At the DFT (LDA) level, Sr2NH [Fd-3m] shows a volume per atom of 18 A^3/atom. According to SevenNet-0 (machine-learned potential), KVCl6 [Imm2] has a volume per atom of 31 A^3/atom.